First-principles data

* Au2 P4 Sr1(001) surface (Fddd), top layer a half-occupied layer of Sr, then AuP₂, from the bulk band edges: r²SCAN electron affinity 2.52 eV
* Au2 Si2 Y1(001) surface (I4/mmm), top layer a half-occupied layer of Au, then Si: r²SCAN surface energy 1.03 J/m²
* BaNbSbO6 (P-31c), Nb vacancy: r2SCAN with HSE06 band edges zero phonon line (hole capture at charge -1) 2.30 eV, relaxation energy (hole capture at charge -1) 1.17 eV, mean phonon energy (hole capture at charge -1) 42 meV, classical barrier to nonradiative capture (hole capture at charge -1) 0.27 eV, emission peak if radiative (hole capture at charge -1) 1.13 eV, emission width at 300 K (hole capture at charge -1) 0.64 eV
* Bi2 O6 W1(100) surface (Aea2), top layer a half-occupied layer of O, then O, from the bulk band edges: r²SCAN ionization potential 7.31 eV
* Sr2YOsO6 (P21/c), (10-1) surface, ending in O over O and O: r²SCAN tensile surface stress averaged over directions 1.1 N/m
* Co1 Zr2(101) surface (I4/mcm), top layer Zr, then Co: r²SCAN outer atoms move out from slab middle (Zr) -0.11 Å
* Bi3NbO7 (P-1), (110) surface, ending in half a plane of Bi over 2 O: r²SCAN tensile surface stress averaged over directions -0.5 N/m
* Ag2 O7 P2 Pd1(110) surface (C2/c), top layer O (out of 3 O), then O, AgP, O, 2 O (out of 3 O) and P: r²SCAN surface energy 0.44 J/m²